compound, symmetry, functional, remark, result
Ca2MgO3, P-3m1, DFT-HSE06, -, theoretical lowest direct bandgap 6.01 eV; theoretical band gap including spin-orbit coupling 5.72 eV
LaMgPd2Ge2, "P-3m1, #164", DFT-r2SCAN, -, ε_1 at 633 nm -1.2; dielectric loss factor ε″ at 633 nm wavelength 6.8
Na2CeMnCl8, "P2/m, #10", r2SCAN+U+rVV10, -, saturation magnetisation μ_0M_s 0.19 T
TiRhIrCu, "Pmmm, #47", DFT-r2SCAN, "metallic, and in good metals electrons carry most of the heat", electronic thermal conductivity κ_e at 300 K estimated using the Wiedemann-Franz law 24 W m-1 K-1; Pugh ratio (K/G) 2.33; v_l 5.50 km s⁻¹; transverse wave speed c_T 2.87 km s⁻¹; Debye sound velocity v_D 3.22 km s⁻¹; T_D 401 K; minimum lattice thermal conductivity 1.1 W m-1 K-1
In2TiCl5, "Cm, #8", DFT-HSE06, -, theoretical lowest direct bandgap 2.68 eV
Sc2AlSn2, "Immm, #71", DFT-r2SCAN, -, Sc 3d partial density of states at the Fermi level per eV per Sc atom 0.81; Al 3p partial density of states at the Fermi level per eV per Al atom 0.22; Sn 5s partial density of states at the Fermi level per eV per Sn atom 0.019; Sn 5p partial density of states at the Fermi level per eV per Sn atom 0.19
NaPbSI, "R3m, #160", r2SCAN+rVV10, -, mean Bader effective charge Q_B of Na 0.86 e; mean Bader effective charge Q_B of Pb 1.02 e; mean Bader effective charge Q_B of S -1.17 e; mean Bader effective charge Q_B of I -0.70 e
Na2Bi(AsO4)(CO3), P21/m, DFT-r2SCAN, -, arsenic 4s occupation number per atom 0.5; mean energy of the filled arsenic 4s states measured from the valence band edge -8.25 eV; arsenic 4p occupation number per atom 1.2; mean energy of the filled arsenic 4p states measured from the valence band edge -4.69 eV; oxygen 2p occupation number per atom 4.9; mean energy of the filled oxygen 2p states measured from the valence band edge -2.70 eV
BaY2In3, P4/mmm, DFT-r2SCAN, -, CIELAB lightness 80; colour parameter a* -1; b* coordinate in CIELAB colour space 1; CIELAB chroma C* 1
LaAsSe, "P21/m, #11", r2SCAN+rVV10, -, magnitude of e²qQ/h at the As site 250 MHz; frequency of the uppermost As NQR line 127 MHz; EFG tensor eigenvalue V_zz for Se -2.82 ×10²¹ V/m²; EFG asymmetry parameter η at the Se site 0.78
Li2Ba2Pb7(P4O13)2(P2O7)2, "P-1, #2", DFT-r2SCAN, -, formation energy relative to the convex hull 0.0 meV atom⁻¹; cohesion energy 5.23 eV/atom; ρ_calc 5.23 g/cm³; ΔH_f (incl. SOC) -2.313 eV/atom
Y6PdZn, "I4/mmm, #139", DFT-r2SCAN, -, K_0 51 GPa
C6H6NBr, "P21/m, #11", r2SCAN+rVV10 shifted to the HSE06 gap, -, static refractive index n(0) 1.78; ε_∞ 3.15; index of refraction n for 589 nm light 1.82; Δn (long-wavelength limit) 0.431; optical birefringence at 589 nm 0.480; V-number 26
CaCe2Se2F4, "I4/mmm, #139", DFT-HSE06, -, theoretical band gap E_g 2.0 eV
MoPt2Cu, "P4/mmm, #123", DFT-r2SCAN, -, Mo 4d partial density of states at the Fermi level per eV per Mo atom 0.90; Pt 5d partial density of states at the Fermi level per eV per Pt atom 0.42; Cu 3d partial density of states at the Fermi level per eV per Cu atom 0.16
Mn3TiSe6, "R3, #146", DFT-r2SCAN, -, density of states at the Fermi level 0.35 per eV per atom